First-principles data

At the r2SCAN level, K5CdP in P-6m2 shows a resistivity at 300 K of a square wire 8 nm wide in r2SCAN of 23.3 μΩ cm.
At the r2SCAN+rVV10 level, tetragonal Cl4 Mg1 Ra1 in #88 shows a volume of 29.7 Å³/atom.